Benchmark for Mg2Tl (P-62m)

### Lattice constant a
| source | value | notes |
|---|---|---|
| r2SCAN | 8.125 Å | calculated |
| expt. | 8.083 Å | Fe2P type, powder, Guinier X-ray diffraction |

### Lattice constant c
| source | value | notes |
|---|---|---|
| r2SCAN | 3.631 Å | calculated |
| expt. | 3.68 Å | Fe2P type, powder, Guinier X-ray diffraction |